DFT results

At the optB88-vdW level, an atomically thin sheet of 24H-cadmium diiodide (1L) shows a hole conductivity effective mass (directional harmonic mean) of 0.826 m_e.
At the optB86b-vdW level, an atomically thin sheet of 2H-tungsten(IV) telluride (3-layer) shows a calculated direct band gap of 1.052 eV.